First-principles data

BH3 adsorbed on Mo(110) with a precoverage of 2.7 N(CH3)2 nm⁻², simulation cell of 1.12 nm² in the surface plane by rev-vdW-DF2 → d_min(B–Mo), adsorbate B to surface Mo 2.28 angstrom, d_min(H–Mo), adsorbate H to surface Mo 1.98 angstrom, longest boron-hydrogen bond length in the adsorbate 1.29 angstrom